Calculations on neutral V_{Al} (site 2 of 3) in CaAl₃Ge (calcium aluminum germanide) (No. 1) (25 atoms per supercell) with DFT-PBEsol yield a mean outward shift of the defect site's first shell of neighbours of -0.406 Å and a largest shift of a host atom of 0.654 Å.

With DFT (r2SCAN), we obtain for neutral Mo_{W} in VWMoRu intermetallic (No. 216) (32 atoms per supercell) a mean outward shift of the defect site's first shell of neighbours of 0.020 Å and a largest shift of a host atom of 0.048 Å.

Calculations on a neutral C vacancy in Hf2InC MAX phase (P63/mmc) (32-atom cell) with DFT (r2SCAN) yield a mean outward shift of the defect site's first shell of neighbours of 0.072 Å and a largest shift of a host atom of 0.073 Å.

With DFT (r2SCAN), we obtain for a neutral C vacancy in Si3CSn2 (Cm) (36-atom cell) (remark: doubtful: the result may have an error that comes from the set-up or the analysis) a mean outward shift of the defect site's first shell of neighbours of -0.461 Å.

With DFT (r2SCAN), we obtain for neutral V_{Zn} (site 1 of 3) in HgZn₅Te₆ (mercury zinc telluride) (No. 146) (24 atoms per supercell) a mean outward shift of the defect site's first shell of neighbours of -0.104 Å and a largest shift of a host atom of 0.215 Å.

With DFT (r2SCAN), we obtain for neutral V_{Ni} (site 2 of 3) in Ni₅Cu₃ intermetallic (No. 166) (32 atoms per supercell) a mean outward shift of the defect site's first shell of neighbours of -0.020 Å and a largest shift of a host atom of 0.044 Å.

Calculations on neutral V_{In} (site 6 of 6) in In₆Al₂N₅P₃ (No. 8) (32 atoms per supercell) with DFT (r2SCAN) (remark: doubtful: the result may have an error that comes from the set-up or the analysis) yield a mean outward shift of the defect site's first shell of neighbours of 0.265 Å.

With r2SCAN+rVV10, we obtain for a neutral Se vacancy (next to 3 Ti) in TiMo3Se2Te6 (P3m1) (36-atom cell) a mean outward shift of the defect site's first shell of neighbours of 0.854 Å and a largest shift of a host atom of 2.147 Å.

With DFT (r2SCAN), we obtain for neutral V_{Mg} in MgYSn₂ intermetallic (No. 123) (32 atoms per supercell) a mean outward shift of the defect site's first shell of neighbours of -0.014 Å and a largest shift of a host atom of 0.070 Å.

Calculations on neutral V_{S} (next to 3 Ta) in Hf₂TaS₂Se₄ (No. 156) (36 atoms per supercell) with r2SCAN+D3(BJ) yield a mean outward shift of the defect site's first shell of neighbours of 0.432 Å and a largest shift of a host atom of 0.471 Å.

With DFT (r2SCAN), we obtain for neutral V_{Ga} in La₅GaAl₂ intermetallic (No. 140) (32 atoms per supercell) a mean outward shift of the defect site's first shell of neighbours of -0.084 Å and a largest shift of a host atom of 0.839 Å.

Calculations on neutral Te_{S} (site 2 of 4) in In₃GaS₄Te₂ (No. 8) (30 atoms per supercell) with DFT (r2SCAN) yield a mean outward shift of the defect site's first shell of neighbours of 0.087 Å and a largest shift of a host atom of 0.097 Å.

With DFT (r2SCAN), we obtain for neutral V_{Br} (4-fold site) in Na₂HgBr₄ (sodium mercury bromide) (No. 65) (28 atoms per supercell) a mean outward shift of the defect site's first shell of neighbours of 0.209 Å and a largest shift of a host atom of 0.324 Å.

Calculations on neutral V_{P} (7-fold site) in Mg₃Cu₂Zn₂P₄ (magnesium copper zinc phosphide) (No. 164) (33 atoms per supercell) with DFT (r2SCAN) yield a mean outward shift of the defect site's first shell of neighbours of -0.107 Å and a largest shift of a host atom of 0.416 Å.

With DFT (r2SCAN), we obtain for a neutral Zr vacancy in ZrZnGa2 (P4/mmm) (32-atom cell) a mean outward shift of the defect site's first shell of neighbours of -0.113 Å and a largest shift of a host atom of 0.142 Å.

Calculations on neutral V_{Cu} in LaCuAuGe₂ (lanthanum copper gold germanide) (No. 119) (25 atoms per supercell) with DFT (r2SCAN) yield a mean outward shift of the defect site's first shell of neighbours of 0.025 Å and a largest shift of a host atom of 0.042 Å.

Calculations on neutral Al_{Ba} (14-fold site) in Ba₅Al₆ intermetallic (No. 187) (33 atoms per supercell) with DFT (r2SCAN) yield a mean outward shift of the defect site's first shell of neighbours of -0.135 Å and a largest shift of a host atom of 0.578 Å.

Calculations on neutral V_{Ag} (site 5 of 5) in Ag₁₂Zn₃Ga intermetallic (No. 123) (32 atoms per supercell) with DFT (r2SCAN) yield a mean outward shift of the defect site's first shell of neighbours of -0.054 Å and a largest shift of a host atom of 0.126 Å.

With DFT (r2SCAN), we obtain for neutral Vac_{Hf} (site 3 of 3) in Hf₃VC₂As₂ (No. 156) (32 atoms per supercell) a mean outward shift of the defect site's first shell of neighbours of 0.117 Å and a largest shift of a host atom of 0.117 Å.

Calculations on neutral V_{H} in ScHCl (No. 166) (24 atoms per supercell) with r2SCAN+D3(BJ) yield a mean outward shift of the defect site's first shell of neighbours of -0.037 Å and a largest shift of a host atom of 0.039 Å.

Calculations on neutral V_{N} (site 3 of 3) in HfZr₂N₃ (hafnium zirconium nitride) (No. 187) (48 atoms per supercell) with DFT (r2SCAN) yield a mean outward shift of the defect site's first shell of neighbours of 0.034 Å and a largest shift of a host atom of 0.076 Å.

With DFT (r2SCAN), we obtain for a neutral Si-on-C antisite in GeSi3C (R-3m) (40-atom cell) a mean outward shift of the defect site's first shell of neighbours of 0.287 Å and a largest shift of a host atom of 0.287 Å.

With DFT (r2SCAN), we obtain for neutral Mo_{Co} (site 2 of 2) in Mo₂Ru₃Co₃ intermetallic (No. 38) (32 atoms per supercell) a mean outward shift of the defect site's first shell of neighbours of 0.045 Å and a largest shift of a host atom of 0.062 Å.

With DFT (r2SCAN), we obtain for neutral Al_{Mg} in MgInAl intermetallic (No. 107) (27 atoms per supercell) a mean outward shift of the defect site's first shell of neighbours of -0.027 Å and a largest shift of a host atom of 0.046 Å.